| Formula | Space group | Case | Theory | Remark | Result | experiment |
|---|---|---|---|---|---|---|
| monoclinic YAgTeSe | P2$_{1}$ | - | r2SCAN+rVV10 and r2SCAN | - | largest shear thickness coupling k2 2.4 %; largest clamped film e31f 0.52 C/m²; largest harvesting figure 1.8 GPa | - |
| orthorhombic SrCu$_{3}$O$_{4}$ | Cmmm | - | DFT-r2SCAN | - | rms displacement at 298 K (Sr, a) 0.086 Å; rms displacement at 298 K (Sr, b) 0.088 Å; rms displacement at 298 K (Sr, c) 0.087 Å; rms displacement at 298 K (Cu, a) 0.063 Å; rms displacement at 298 K (Cu, b) 0.063 Å; rms displacement at 298 K (Cu, c) 0.120 Å | - |
| rhombohedral Ca$_{3}$NiTiO$_{6}$ | R-3c | absolute temperature 300 K | r2SCAN+U | - | median free path (heat carriers) 11 nm; median speed (heat carriers) 3.7 km/s; median lifetime (heat carriers) 3.1 ps | - |
| monoclinic MoO$_{3}$ | Pc | - | r2SCAN and r2SCAN+rVV10 | - | refractive indices for light polarised (at θ = 73° from z and φ = 0° from x) 1.949; refractive indices for light polarised (at θ = 17° from z and φ = 180° from x) 2.499; refractive indices for light polarised (along b) 2.554 | MoO3 (Pnma): refractive index = 2.3 |
| monoclinic LaBi$_{3}$S$_{6}$ | P2$_{1}$/m | holes | HSE06 + spin-orbit coupling | - | Seebeck coefficient at 900 K (doping 1e+18 per cm³) 706 μV/K; Seebeck coefficient at 900 K (doping 1e+19 per cm³) 517 μV/K; Seebeck coefficient at 900 K (doping 1e+20 per cm³) 319 μV/K; Seebeck coefficient at 900 K (doping 1e+21 per cm³) 124 μV/K | - |
| tetragonal Ca$_{4}$BiAsO | I4mm | - | DFT-r2SCAN | - | rms displacement at 298 K (Ca, c) 0.104 Å; rms displacement at 298 K (Ca, perpendicular to c) 0.105 Å; rms displacement at 298 K (Bi, c) 0.083 Å; rms displacement at 298 K (Bi, perpendicular to c) 0.094 Å; rms displacement at 298 K (As, c) 0.086 Å; rms displacement at 298 K (As, perpendicular to c) 0.097 Å | - |
| orthorhombic Sr$_{2}$SnTe$_{3}$ | Immm | free carriers (electrons) | HSE06 + spin-orbit coupling | - | Seebeck coefficient at 900 K (doping 1e+18 per cm³) -618 μV/K; Seebeck coefficient at 900 K (doping 1e+19 per cm³) -420 μV/K; Seebeck coefficient at 900 K (doping 1e+20 per cm³) -227 μV/K; Seebeck coefficient at 900 K (doping 1e+21 per cm³) -58 μV/K | - |
| tetragonal BeCdSn$_{2}$As$_{4}$ | I-42m | - | r2SCAN+rVV10 and r2SCAN | - | strongest infrared line 494 cm-1; strongest infrared line's intensity 406 km/mol; total infrared intensity 1539 km/mol; highest polar longitudinal frequency 498 cm-1 | - |
| orthorhombic Zr$_{3}$O$_{3}$N$_{2}$ | Cmcm | - | DFT-r2SCAN | - | electronic permittivity 5.36; ionic permittivity 13.6; refractive index 2.32; birefringence 0.237; reflectance below the gap 0.158; electronic polarisability 16.2 Å³ per formula unit | - |
| ZnInGaSe3S | P1 | at 600 K | r2SCAN+rVV10 | - | frequency below which heat is carried in 100 nm grains (50%) 43 cm-1; frequency below which heat is carried in 100 nm grains (90%) 75 cm-1 | - |
| tetragonal Sr$_{4}$SeS$_{3}$ | P4/mmm | holes | HSE06 + spin-orbit coupling | - | Seebeck coefficient at 900 K (doping 1e+18 per cm³) 645 μV/K; Seebeck coefficient at 900 K (doping 1e+19 per cm³) 448 μV/K; Seebeck coefficient at 900 K (doping 1e+20 per cm³) 258 μV/K; Seebeck coefficient at 900 K (doping 1e+21 per cm³) 120 μV/K | - |
| rhombohedral CaBi$_{2}$Te$_{4}$ | R-3m | free carriers (electrons) | r2SCAN + spin-orbit coupling | The undoped crystal's own electrons and holes change the coefficient by 10 μV/K or more up to 10¹⁸ per cm³ at 300 K, up to 10¹⁹ at 600 K and up to 10¹⁹ at 900 K, and the second set's often at heavier doping and lower temperature too. Those values hang on the gap, and on giving electrons and holes the same relaxation time. r2SCAN usually makes a gap too narrow. HSE06 gives these bands a gap of 0.16 eV | Seebeck coefficient at 900 K (doping 1e+18 per cm³) -56 μV/K; Seebeck coefficient at 900 K (doping 1e+19 per cm³) -90 μV/K; Seebeck coefficient at 900 K (doping 1e+20 per cm³) -129 μV/K | - |